Relaxed structures from a DFT study of Si3H8 adsorbed on Si-terminated TaSi2(10-12) precovered with 15.7 F per nm²

They can include metastable forms and reference structures, such as a clean host or a free molecule. Learned potentials proposed many of the starting structures, and made any amorphous part.

A slab (F24H8Si63Ta27), relaxed in rev-vdW-DF2 with the first 45 atoms held:
122
Lattice="14.3049 0 0 -4.6427 10.6756 0 0 0 27.5" pbc="T T F"
Si 10.787 1.638 6
Si 6.519 2.264 6.038
Si -0.298 5.197 6
Si 9.74 5.822 6.038
Si 2.923 8.755 6
Si -1.344 9.381 6.038
Si 13.721 0.529 6.488
Si 2.636 4.087 6.488
Si 5.857 7.646 6.488
Ta 8.317 0.564 6.88
Si 4.068 1.101 6.86
Ta 11.538 4.123 6.88
Si 7.289 4.66 6.86
Ta 0.454 7.681 6.88
Si 10.509 8.218 6.86
Ta 0.257 3.004 7.31
Ta 3.478 6.563 7.31
Ta 6.698 10.121 7.31
Ta 1.67 0.107 7.74
Ta 4.891 3.665 7.74
Ta 8.112 7.224 7.74
Si 9.069 3.049 7.759
Si -2.015 6.607 7.759
Si 1.205 10.166 7.759
Si 12.182 1.921 8.132
Si 1.098 5.48 8.132
Si 4.319 9.038 8.132
Si 6.761 2.045 8.581
Si 2.493 2.671 8.62
Si 9.981 5.604 8.581
Si 5.714 6.229 8.62
Si -1.103 9.162 8.581
Si 8.935 9.788 8.62
Si 9.695 0.936 9.069
Si -1.389 4.494 9.069
Si 1.831 8.053 9.069
Si 0.042 1.508 9.442
Si 3.263 5.067 9.442
Si 6.483 8.625 9.442
Ta 4.291 0.971 9.461
Ta 7.512 4.53 9.461
Ta 10.733 8.088 9.461
Ta 10.536 3.411 9.891
Ta -0.548 6.97 9.891
Ta 2.672 10.528 9.891
Ta 11.943 0.538 10.326
Si 5.021 3.435 10.339
Ta 0.849 4.06 10.28
Si 8.28 7.031 10.316
Ta 4.093 7.668 10.396
Si -2.805 10.557 10.372
Si 8.171 2.331 10.674
Si 11.397 5.898 10.701
Si 0.305 9.422 10.721
Si 6.023 6.036 11.104
Si 1.713 6.632 11.143
Si 2.74 2.46 11.218
Si 9.189 9.614 11.161
Si 4.926 10.19 11.245
Si 12.785 3.097 11.285
Si 5.709 1.302 11.624
Si 8.861 4.936 11.631
Si -2.186 8.473 11.665
Ta 0.311 1.358 11.989
Ta 6.78 8.474 12.004
Si 10.286 1.95 12.075
Ta 3.565 4.985 12.069
Si -0.79 5.495 12.076
Si 2.413 9.072 12.155
Ta 6.577 3.74 12.334
Ta 3.38 0.224 12.428
Ta 9.79 7.357 12.391
Si 1.21 4.271 12.806
Ta 7.977 0.927 12.888
Ta 11.122 4.558 12.875
Ta 0.081 7.913 12.862
Si 12.288 0.915 13.062
Si 4.335 7.483 13.173
F 8.003 7.543 13.514
Si 6.142 5.903 13.584
F 7.158 9.99 13.597
F 0.763 2.918 13.717
Si 8.808 3.483 13.696
Si 2.042 6.456 13.749
Si 0.921 10.29 13.699
F 10.33 6.245 14.047
Si -3.838 10.506 14.045
F 3.518 1.837 14.118
Si 4.037 3.449 14.093
F 10.049 8.876 14.092
F 8.935 0.318 14.421
F 5.64 3.083 14.402
F -2.204 10.216 14.4
F -1.194 7.172 14.562
F 6.366 0.653 14.705
Si 11.693 2.639 14.674
Si -1.609 5.517 14.821
F 0.624 9.065 14.836
F 6.492 6.124 15.14
F 8.617 3.98 15.22
F -0.165 4.989 15.282
F 2.153 6.246 15.347
F 0.298 0.275 15.489
F 3.545 3.882 15.543
Si 4.379 8.246 15.485
F 10.535 2.075 15.635
F 12.955 2.681 15.67
F 5.715 9.063 15.735
F 3.116 9.109 15.907
F -2.418 5.689 16.183
F 4.416 7.014 16.482
H 1.57 2.543 16.711
H 5.345 4.09 17.55
H 2.06 5.887 18.058
Si 1.342 2.79 18.165
H -0.128 2.922 18.396
H 1.835 1.597 18.919
Si 4.811 4.471 18.891
Si 2.475 4.715 18.887
H 5.471 5.74 19.321
H 5.178 3.395 19.86
H 2.054 4.988 20.299

A slab (F24H8Si63Ta27), relaxed in rev-vdW-DF2 with the first 45 atoms held:
122
Lattice="14.3049 0 0 -4.6427 10.6756 0 0 0 27.5" pbc="T T F"
Si 10.787 1.638 6
Si 6.519 2.264 6.038
Si -0.298 5.197 6
Si 9.74 5.822 6.038
Si 2.923 8.755 6
Si -1.344 9.381 6.038
Si 13.721 0.529 6.488
Si 2.636 4.087 6.488
Si 5.857 7.646 6.488
Ta 8.317 0.564 6.88
Si 4.068 1.101 6.86
Ta 11.538 4.123 6.88
Si 7.289 4.66 6.86
Ta 0.454 7.681 6.88
Si 10.509 8.218 6.86
Ta 0.257 3.004 7.31
Ta 3.478 6.563 7.31
Ta 6.698 10.121 7.31
Ta 1.67 0.107 7.74
Ta 4.891 3.665 7.74
Ta 8.112 7.224 7.74
Si 9.069 3.049 7.759
Si -2.015 6.607 7.759
Si 1.205 10.166 7.759
Si 12.182 1.921 8.132
Si 1.098 5.48 8.132
Si 4.319 9.038 8.132
Si 6.761 2.045 8.581
Si 2.493 2.671 8.62
Si 9.981 5.604 8.581
Si 5.714 6.229 8.62
Si -1.103 9.162 8.581
Si 8.935 9.788 8.62
Si 9.695 0.936 9.069
Si -1.389 4.494 9.069
Si 1.831 8.053 9.069
Si 0.042 1.508 9.442
Si 3.263 5.067 9.442
Si 6.483 8.625 9.442
Ta 4.291 0.971 9.461
Ta 7.512 4.53 9.461
Ta 10.733 8.088 9.461
Ta 10.536 3.411 9.891
Ta -0.548 6.97 9.891
Ta 2.672 10.528 9.891
Ta 11.94 0.543 10.339
Ta 0.846 4.06 10.272
Si 8.262 7.008 10.324
Ta 4.094 7.655 10.316
Si 5.043 3.444 10.361
Si -2.811 10.558 10.353
Si 8.177 2.34 10.724
Si 11.375 5.879 10.702
Si 0.287 9.452 10.714
Si 1.718 6.632 11.132
Si 2.763 2.479 11.2
Si 5.981 6.032 11.235
Si 9.186 9.611 11.156
Si 4.937 10.187 11.206
Si 12.799 3.11 11.273
Si 8.863 4.924 11.622
Si -2.193 8.491 11.65
Si 5.667 1.357 11.681
Ta 0.342 1.359 11.977
Ta 3.545 4.986 12.018
Ta 6.75 8.477 11.963
Si -0.809 5.449 12.055
Si 2.47 9.02 12.101
Si 10.256 2.02 12.202
Ta 9.809 7.398 12.336
Ta 3.317 0.246 12.426
Ta 6.624 3.804 12.442
Ta 7.925 0.837 12.798
Si 1.215 4.375 12.823
Ta 0.08 7.877 12.799
Ta 11.15 4.546 12.935
Si 12.338 0.741 12.958
Si 4.258 7.606 12.993
Si 0.938 10.2 13.497
F 7.226 9.865 13.638
F 0.798 2.96 13.672
F 7.645 7.242 13.662
Si 2.114 6.591 13.815
F 10.519 6.379 13.962
Si -3.878 10.48 14.023
F 3.416 1.817 14.098
Si 3.934 3.449 14.081
F 9.9 8.859 14.056
Si 8.403 2.997 14.203
Si 7.015 5.665 14.257
F 5.523 3.048 14.424
F -2.264 10.122 14.386
Si 11.95 2.477 14.46
F 9.673 4.069 14.536
F 4.451 10.513 14.493
F 6.483 0.402 14.642
F -1.133 7.158 14.553
Si -1.554 5.497 14.865
Si 4.46 8.909 14.936
F 5.644 6.152 14.975
F -0.075 5.015 15.285
F 2.405 6.282 15.374
F 0.272 0.229 15.479
F 10.77 1.978 15.461
F -1.134 2.606 15.501
F 3.418 3.814 15.544
F 7.996 5.688 15.523
F 7.991 2.706 15.727
F 5.789 8.797 15.785
F 3.234 8.846 15.94
F -2.321 5.709 16.247
H 1.358 3.404 17.307
H 0.621 7.098 17.404
H 4.208 6.1 17.566
H -0.819 3.853 18.292
Si 0.651 4.059 18.446
Si 1.174 6.344 18.575
Si 3.492 6.671 18.746
H 3.83 8.123 18.847
H 1.094 3.407 19.715
H 0.531 6.905 19.806
H 3.993 5.985 19.975

A slab (F24H8Si63Ta27), relaxed in rev-vdW-DF2 with the first 45 atoms held:
122
Lattice="14.3049 0 0 -4.6427 10.6756 0 0 0 27.5" pbc="T T F"
Si 10.787 1.638 6
Si 6.519 2.264 6.038
Si -0.298 5.197 6
Si 9.74 5.822 6.038
Si 2.923 8.755 6
Si -1.344 9.381 6.038
Si 13.721 0.529 6.488
Si 2.636 4.087 6.488
Si 5.857 7.646 6.488
Ta 8.317 0.564 6.88
Si 4.068 1.101 6.86
Ta 11.538 4.123 6.88
Si 7.289 4.66 6.86
Ta 0.454 7.681 6.88
Si 10.509 8.218 6.86
Ta 0.257 3.004 7.31
Ta 3.478 6.563 7.31
Ta 6.698 10.121 7.31
Ta 1.67 0.107 7.74
Ta 4.891 3.665 7.74
Ta 8.112 7.224 7.74
Si 9.069 3.049 7.759
Si -2.015 6.607 7.759
Si 1.205 10.166 7.759
Si 12.182 1.921 8.132
Si 1.098 5.48 8.132
Si 4.319 9.038 8.132
Si 6.761 2.045 8.581
Si 2.493 2.671 8.62
Si 9.981 5.604 8.581
Si 5.714 6.229 8.62
Si -1.103 9.162 8.581
Si 8.935 9.788 8.62
Si 9.695 0.936 9.069
Si -1.389 4.494 9.069
Si 1.831 8.053 9.069
Si 0.042 1.508 9.442
Si 3.263 5.067 9.442
Si 6.483 8.625 9.442
Ta 4.291 0.971 9.461
Ta 7.512 4.53 9.461
Ta 10.733 8.088 9.461
Ta 10.536 3.411 9.891
Ta -0.548 6.97 9.891
Ta 2.672 10.528 9.891
Ta 11.927 0.552 10.345
Si 5.016 3.421 10.347
Ta 0.849 4.062 10.285
Si 8.274 7.013 10.307
Si -2.81 10.564 10.346
Ta 4.105 7.664 10.389
Si 8.203 2.332 10.671
Si 11.382 5.872 10.692
Si 0.302 9.442 10.715
Si 6.055 6.034 11.123
Si 9.178 9.633 11.14
Si 2.758 2.474 11.207
Si 1.729 6.635 11.152
Si 12.782 3.101 11.297
Si 4.92 10.205 11.292
Si 8.869 4.921 11.607
Si -2.189 8.502 11.635
Si 5.683 1.287 11.667
Ta 0.341 1.368 11.97
Ta 6.78 8.458 11.998
Si 10.274 2.049 12.14
Ta 3.574 4.985 12.103
Si -0.831 5.447 12.051
Si 2.464 9.1 12.143
Ta 9.78 7.418 12.335
Ta 3.311 0.223 12.4
Ta 6.639 3.724 12.365
Si 1.192 4.355 12.827
Ta 0.077 7.89 12.8
Ta 7.927 0.968 12.884
Ta 11.111 4.585 12.941
Si 12.36 0.787 13.01
Si 4.312 7.515 13.122
F 8.017 7.468 13.473
Si 5.943 5.809 13.586
F 7.247 9.899 13.623
Si 0.888 10.2 13.635
F 0.757 2.963 13.694
Si 2.036 6.531 13.802
F 10.611 6.457 13.938
Si -3.837 10.523 14.03
F 3.287 1.766 14.114
Si 3.896 3.346 14.088
F 9.949 8.93 14.073
F 5.455 2.805 14.328
Si 7.993 3.74 14.441
F -2.227 10.117 14.369
Si 11.818 2.498 14.501
F 9.495 4.401 14.649
F -1.115 7.154 14.566
F 8.256 0.942 14.741
Si -1.575 5.505 14.885
F 5.601 0.129 15.125
F 6.359 6.122 15.126
F -0.123 4.985 15.331
F 10.561 2.136 15.449
F 2.269 6.234 15.379
Si 4.263 8.417 15.363
F 0.353 0.336 15.478
F 5.385 9.533 15.49
F 13.005 2.63 15.581
F 3.481 3.78 15.562
F 2.858 9.085 15.692
F 7.614 3.5 15.958
F -2.367 5.741 16.247
F 4.526 7.359 16.508
H 1.382 2.856 16.954
H 5.044 4.543 17.628
H 1.838 6.401 18.038
Si 0.993 3.333 18.313
H -0.476 3.604 18.322
Si 2.189 5.255 18.934
Si 4.511 4.912 18.972
H 1.28 2.241 19.292
H 5.218 6.141 19.443
H 4.821 3.798 19.919
H 1.763 5.625 20.321

A slab (F24H8Si63Ta27), relaxed in rev-vdW-DF2 with the first 45 atoms held:
122
Lattice="14.3049 0 0 -4.6427 10.6756 0 0 0 27.5" pbc="T T F"
Si 10.787 1.638 6
Si 6.519 2.264 6.038
Si -0.298 5.197 6
Si 9.74 5.822 6.038
Si 2.923 8.755 6
Si -1.344 9.381 6.038
Si 13.721 0.529 6.488
Si 2.636 4.087 6.488
Si 5.857 7.646 6.488
Ta 8.317 0.564 6.88
Si 4.068 1.101 6.86
Ta 11.538 4.123 6.88
Si 7.289 4.66 6.86
Ta 0.454 7.681 6.88
Si 10.509 8.218 6.86
Ta 0.257 3.004 7.31
Ta 3.478 6.563 7.31
Ta 6.698 10.121 7.31
Ta 1.67 0.107 7.74
Ta 4.891 3.665 7.74
Ta 8.112 7.224 7.74
Si 9.069 3.049 7.759
Si -2.015 6.607 7.759
Si 1.205 10.166 7.759
Si 12.182 1.921 8.132
Si 1.098 5.48 8.132
Si 4.319 9.038 8.132
Si 6.761 2.045 8.581
Si 2.493 2.671 8.62
Si 9.981 5.604 8.581
Si 5.714 6.229 8.62
Si -1.103 9.162 8.581
Si 8.935 9.788 8.62
Si 9.695 0.936 9.069
Si -1.389 4.494 9.069
Si 1.831 8.053 9.069
Si 0.042 1.508 9.442
Si 3.263 5.067 9.442
Si 6.483 8.625 9.442
Ta 4.291 0.971 9.461
Ta 7.512 4.53 9.461
Ta 10.733 8.088 9.461
Ta 10.536 3.411 9.891
Ta -0.548 6.97 9.891
Ta 2.672 10.528 9.891
Ta 11.949 0.516 10.315
Ta 0.847 4.055 10.271
Si 8.263 7.017 10.313
Ta 4.103 7.644 10.336
Si 5.049 3.463 10.368
Si -2.814 10.552 10.353
Si 8.151 2.359 10.695
Si 11.381 5.903 10.698
Si 0.296 9.446 10.722
Si 1.705 6.644 11.138
Si 2.757 2.468 11.196
Si 9.214 9.612 11.151
Si 4.936 10.156 11.198
Si 12.793 3.103 11.293
Si 6.002 6.03 11.331
Si 5.719 1.342 11.663
Si 8.789 4.949 11.668
Si -2.208 8.468 11.662
Ta 0.327 1.361 11.975
Si 10.341 1.878 12.006
Ta 3.529 4.979 12.028
Ta 6.818 8.508 11.979
Si -0.795 5.463 12.052
Si 2.484 9.011 12.174
Ta 3.324 0.228 12.417
Ta 9.76 7.349 12.402
Ta 6.587 3.75 12.494
Ta 8.03 0.842 12.849
Si 1.206 4.319 12.811
Ta 11.112 4.567 12.862
Ta 0.068 7.94 12.851
Si 4.266 7.537 13.027
Si 12.333 0.938 13.07
F 7.935 7.558 13.447
Si 8.942 3.263 13.545
Si 0.969 10.318 13.505
F 7.19 10.023 13.59
F 0.748 2.949 13.699
Si 2.091 6.544 13.759
Si 3.917 3.405 14.049
Si -3.853 10.505 14.039
F 3.29 1.814 14.08
F 10.282 6.227 14.062
F 9.978 8.891 14.105
F 5.468 2.778 14.27
F 8.838 0.162 14.442
F -2.229 10.154 14.387
F -1.256 7.184 14.507
Si 11.699 2.634 14.651
Si -1.629 5.518 14.787
F 6.149 0.326 14.892
Si 7.161 4.828 14.987
F -0.159 5.037 15.231
F 8.697 3.96 15.294
F 2.263 6.258 15.346
Si 4.7 8.101 15.296
H 0.556 8.638 15.428
F 0.322 0.318 15.486
F 3.504 3.797 15.536
F 7.66 6.239 15.531
F 10.514 2.041 15.582
F 5.97 8.974 15.646
F 12.909 2.737 15.71
F 4.936 6.676 15.969
F 3.434 8.754 16
F 6.355 4.206 16.217
F -2.399 5.697 16.176
H -1.401 8.608 16.832
Si 0.086 8.77 16.895
H 4.454 1.285 16.983
Si 5.204 0.238 17.736
H 6.667 0.521 17.703
H 0.592 5.705 17.754
Si 1.012 7.057 18.214
H 2.497 7.164 18.241
H 4.732 0.233 19.154
H 0.48 7.299 19.589

A slab (F24H8Si63Ta27), relaxed in rev-vdW-DF2 with the first 45 atoms held:
122
Lattice="14.3049 0 0 -4.6427 10.6756 0 0 0 27.5" pbc="T T F"
Si 10.787 1.638 6
Si 6.519 2.264 6.038
Si -0.298 5.197 6
Si 9.74 5.822 6.038
Si 2.923 8.755 6
Si -1.344 9.381 6.038
Si 13.721 0.529 6.488
Si 2.636 4.087 6.488
Si 5.857 7.646 6.488
Ta 8.317 0.564 6.88
Si 4.068 1.101 6.86
Ta 11.538 4.123 6.88
Si 7.289 4.66 6.86
Ta 0.454 7.681 6.88
Si 10.509 8.218 6.86
Ta 0.257 3.004 7.31
Ta 3.478 6.563 7.31
Ta 6.698 10.121 7.31
Ta 1.67 0.107 7.74
Ta 4.891 3.665 7.74
Ta 8.112 7.224 7.74
Si 9.069 3.049 7.759
Si -2.015 6.607 7.759
Si 1.205 10.166 7.759
Si 12.182 1.921 8.132
Si 1.098 5.48 8.132
Si 4.319 9.038 8.132
Si 6.761 2.045 8.581
Si 2.493 2.671 8.62
Si 9.981 5.604 8.581
Si 5.714 6.229 8.62
Si -1.103 9.162 8.581
Si 8.935 9.788 8.62
Si 9.695 0.936 9.069
Si -1.389 4.494 9.069
Si 1.831 8.053 9.069
Si 0.042 1.508 9.442
Si 3.263 5.067 9.442
Si 6.483 8.625 9.442
Ta 4.291 0.971 9.461
Ta 7.512 4.53 9.461
Ta 10.733 8.088 9.461
Ta 10.536 3.411 9.891
Ta -0.548 6.97 9.891
Ta 2.672 10.528 9.891
Ta 11.927 0.552 10.345
Si 5.016 3.421 10.347
Ta 0.849 4.062 10.285
Si 8.274 7.013 10.307
Si -2.81 10.564 10.346
Ta 4.105 7.664 10.389
Si 8.203 2.332 10.671
Si 11.382 5.872 10.692
Si 0.302 9.442 10.715
Si 6.055 6.034 11.123
Si 9.178 9.633 11.14
Si 2.758 2.474 11.207
Si 1.729 6.635 11.152
Si 12.782 3.101 11.297
Si 4.92 10.205 11.292
Si 8.869 4.921 11.607
Si -2.19 8.502 11.635
Si 5.683 1.287 11.667
Ta 0.341 1.368 11.97
Ta 6.78 8.458 11.998
Si 10.274 2.049 12.14
Ta 3.574 4.985 12.103
Si -0.831 5.447 12.051
Si 2.464 9.1 12.143
Ta 9.78 7.418 12.335
Ta 3.311 0.223 12.4
Ta 6.639 3.724 12.365
Si 1.192 4.355 12.827
Ta 0.077 7.89 12.8
Ta 7.927 0.968 12.884
Ta 11.111 4.585 12.941
Si 12.36 0.788 13.01
Si 4.312 7.515 13.122
F 8.017 7.468 13.473
Si 5.943 5.809 13.586
F 7.247 9.899 13.623
Si 0.887 10.2 13.635
F 0.757 2.963 13.694
Si 2.036 6.531 13.802
F 10.611 6.457 13.938
Si -3.837 10.523 14.03
F 3.287 1.766 14.114
Si 3.896 3.347 14.088
F 9.949 8.93 14.073
F 5.455 2.805 14.329
Si 7.993 3.739 14.441
F -2.227 10.117 14.369
Si 11.818 2.498 14.501
F 9.495 4.401 14.649
F -1.115 7.154 14.566
F 8.256 0.942 14.741
Si -1.575 5.505 14.885
F 5.601 0.129 15.125
F 6.36 6.122 15.125
F -0.123 4.985 15.332
F 10.561 2.136 15.449
F 2.268 6.234 15.379
Si 4.264 8.416 15.363
F 0.353 0.336 15.478
F 5.386 9.532 15.491
F 13.005 2.63 15.581
F 3.481 3.781 15.562
F 2.859 9.085 15.693
F 7.614 3.499 15.958
F -2.367 5.741 16.247
F 4.527 7.357 16.508
H 1.389 2.851 16.949
H 5.059 4.529 17.617
H 1.858 6.395 18.04
Si 1.004 3.329 18.309
H -0.464 3.607 18.319
Si 2.208 5.245 18.931
Si 4.53 4.896 18.963
H 1.286 2.235 19.287
H 5.24 6.122 19.435
H 4.838 3.779 19.907
H 1.786 5.613 20.321

A slab (F24H8Si63Ta27), relaxed in rev-vdW-DF2 with the first 45 atoms held:
122
Lattice="14.3049 0 0 -4.6427 10.6756 0 0 0 27.5" pbc="T T F"
Si 10.787 1.638 6
Si 6.519 2.264 6.038
Si -0.298 5.197 6
Si 9.74 5.822 6.038
Si 2.923 8.755 6
Si -1.344 9.381 6.038
Si 13.721 0.529 6.488
Si 2.636 4.087 6.488
Si 5.857 7.646 6.488
Ta 8.317 0.564 6.88
Si 4.068 1.101 6.86
Ta 11.538 4.123 6.88
Si 7.289 4.66 6.86
Ta 0.454 7.681 6.88
Si 10.509 8.218 6.86
Ta 0.257 3.004 7.31
Ta 3.478 6.563 7.31
Ta 6.698 10.121 7.31
Ta 1.67 0.107 7.74
Ta 4.891 3.665 7.74
Ta 8.112 7.224 7.74
Si 9.069 3.049 7.759
Si -2.015 6.607 7.759
Si 1.205 10.166 7.759
Si 12.182 1.921 8.132
Si 1.098 5.48 8.132
Si 4.319 9.038 8.132
Si 6.761 2.045 8.581
Si 2.493 2.671 8.62
Si 9.982 5.604 8.581
Si 5.714 6.229 8.62
Si -1.103 9.162 8.581
Si 8.935 9.788 8.62
Si 9.695 0.936 9.069
Si -1.389 4.494 9.069
Si 1.831 8.053 9.069
Si 0.042 1.508 9.442
Si 3.263 5.067 9.442
Si 6.483 8.625 9.442
Ta 4.291 0.971 9.461
Ta 7.512 4.53 9.461
Ta 10.733 8.088 9.461
Ta 10.536 3.411 9.891
Ta -0.548 6.97 9.891
Ta 2.672 10.528 9.891
Ta 11.926 0.511 10.283
Si 5.024 3.445 10.34
Ta 0.842 4.067 10.263
Ta 4.093 7.654 10.306
Si 8.282 7.02 10.352
Si -2.824 10.553 10.352
Si 8.176 2.36 10.731
Si 11.357 5.887 10.728
Si 0.293 9.454 10.697
Si 2.752 2.484 11.192
Si 5.949 6.045 11.175
Si 1.736 6.658 11.194
Si 9.187 9.612 11.193
Si 12.807 3.08 11.252
Si 4.927 10.236 11.251
Si 8.92 4.934 11.619
Si 5.673 1.389 11.689
Si -2.216 8.478 11.665
Ta 6.774 8.518 11.924
Ta 0.345 1.386 11.978
Ta 3.549 4.935 11.984
Si 10.35 1.885 12.077
Si -0.832 5.452 12.124
Si 2.471 9.008 12.104
Ta 3.335 0.226 12.394
Ta 6.631 3.86 12.395
Ta 9.771 7.368 12.423
Ta 11.135 4.368 12.848
Ta 0.1 7.97 12.795
Ta 7.912 0.991 12.878
Si 1.224 4.501 12.857
Si 12.393 0.871 13.005
Si 4.5 8.019 13.004
Si 7.112 6.39 13.516
F 0.784 3.001 13.607
F 3.977 6.463 13.576
F 7.27 10.002 13.6
Si 1.007 10.29 13.603
Si -3.852 10.573 14.037
F 3.422 1.808 14.103
Si 3.891 3.435 14.065
Si -2.709 6.511 14.172
F 9.866 8.996 14.15
F 8.672 6.622 14.262
F -2.232 10.146 14.349
F -1.377 7.563 14.442
F 5.478 3.129 14.494
Si 8.02 3.637 14.52
F 9.617 4.143 14.525
Si 4.165 9.845 14.556
F 12.161 1.467 14.753
F 8.302 1.996 14.886
F 6.288 6.476 14.919
Si 12.163 3.257 15.039
Si 1.167 6.984 15.044
F 5.596 0.218 15.125
F 0.423 0.431 15.5
F 3.297 3.887 15.48
F 5.451 10.06 15.503
F -0.684 3.36 15.675
F 11.112 6.59 15.713
F 2.58 6.707 15.728
F 3.094 9.288 15.654
F 0.232 5.887 15.774
F 7.605 4.116 15.983
H 0.707 8.278 16.193
F 11.215 3.18 16.328
H -1.089 9.538 17.041
Si 0.087 8.77 17.553
H 6.706 0.62 17.681
H -1.63 6.115 18.067
Si 1.765 10.103 18.518
Si -0.52 6.836 18.744
H 2.976 9.26 18.719
H 0.685 5.97 18.883
H 1.232 10.531 19.846
H -0.957 7.302 20.094

A slab (F24H8Si63Ta27), relaxed in rev-vdW-DF2 with the first 45 atoms held:
122
Lattice="14.3049 0 0 -4.6427 10.6756 0 0 0 27.5" pbc="T T F"
Si 10.787 1.638 6
Si 6.519 2.264 6.038
Si -0.298 5.197 6
Si 9.74 5.822 6.038
Si 2.923 8.755 6
Si -1.344 9.381 6.038
Si 13.721 0.529 6.488
Si 2.636 4.087 6.488
Si 5.857 7.646 6.488
Ta 8.317 0.564 6.88
Si 4.068 1.101 6.86
Ta 11.538 4.123 6.88
Si 7.289 4.66 6.86
Ta 0.454 7.681 6.88
Si 10.509 8.218 6.86
Ta 0.257 3.004 7.31
Ta 3.478 6.563 7.31
Ta 6.698 10.121 7.31
Ta 1.67 0.107 7.74
Ta 4.891 3.665 7.74
Ta 8.112 7.224 7.74
Si 9.069 3.049 7.759
Si -2.015 6.607 7.759
Si 1.205 10.166 7.759
Si 12.182 1.921 8.132
Si 1.098 5.48 8.132
Si 4.319 9.038 8.132
Si 6.761 2.045 8.581
Si 2.493 2.671 8.62
Si 9.981 5.604 8.581
Si 5.714 6.229 8.62
Si -1.103 9.162 8.581
Si 8.935 9.788 8.62
Si 9.695 0.936 9.069
Si -1.389 4.494 9.069
Si 1.831 8.053 9.069
Si 0.042 1.508 9.442
Si 3.263 5.067 9.442
Si 6.483 8.625 9.442
Ta 4.291 0.971 9.461
Ta 7.512 4.53 9.461
Ta 10.733 8.088 9.461
Ta 10.536 3.411 9.891
Ta -0.548 6.97 9.891
Ta 2.672 10.528 9.891
Ta 11.948 0.473 10.274
Si 5.031 3.442 10.345
Ta 0.842 4.094 10.329
Si 8.253 7.061 10.296
Ta 4.079 7.64 10.325
Si -2.833 10.585 10.368
Si 0.312 9.451 10.646
Si 8.189 2.317 10.677
Si 11.411 5.864 10.689
Si 2.75 2.434 11.203
Si 4.946 10.264 11.2
Si 12.794 3.046 11.322
Si 5.814 6.023 11.34
Si 1.71 6.626 11.273
Si 9.226 9.609 11.406
Si 5.771 1.287 11.548
Si -2.188 8.503 11.604
Si 8.883 4.888 11.705
Ta 0.328 1.383 12.003
Si -0.695 5.444 12.029
Ta 6.808 8.599 12.001
Si 2.407 9.055 12.013
Si 10.364 1.944 12.101
Ta 3.446 4.836 12.11
Ta 3.488 0.197 12.436
Ta 6.548 3.715 12.35
Ta 9.77 7.25 12.352
Ta 7.992 0.859 12.818
Ta 0.049 8.161 12.841
Si 12.221 0.678 12.914
Ta 11.107 4.481 12.936
Si 4.462 8.363 12.898
Si 1.384 3.53 13.041
Si 7.373 6.329 13.135
Si -2.142 6.759 13.358
Si 8.848 3.196 13.619
F 4.032 1.285 13.901
Si 2.557 6.074 14.196
H 9.758 7.717 14.232
F -2.352 10.146 14.203
F 0.638 4.248 14.337
F 1.124 6.966 14.31
F 7.423 8.902 14.285
Si 0.9 0.474 14.401
F 5.885 3.219 14.368
F 3.654 7.435 14.36
F 9.417 0.439 14.458
F 6.678 0.48 14.53
Si 4.392 4.05 14.523
H 10.39 4.527 14.616
F 6.741 6.329 14.619
F -1.389 7.636 14.595
Si 6.288 10.138 14.707
Si 9.939 6.196 14.875
Si 0.978 9.84 14.854
F -1.003 2.386 15.249
F 8.585 3.191 15.219
Si 12.248 3.6 15.211
F 9.674 10.057 15.182
H 8.596 5.696 15.278
F 3.513 3.096 15.44
F 5.34 9.046 15.435
F 1.44 1.399 15.581
F 4.936 5.094 15.607
F 2.474 5.659 15.732
F 2.013 8.986 15.734
F 11.567 0.232 15.941
F -1.368 4.823 16.014
F 0.031 10.482 15.963
F 11.138 3.082 16.257
Si 10.632 6.755 17.075
H -2.066 9.444 17.121
H -0.539 7.515 17.195
H 9.369 7.485 17.429
H 10.587 5.412 17.724
Si -1.834 8.08 17.664
H -1.866 8.115 19.156
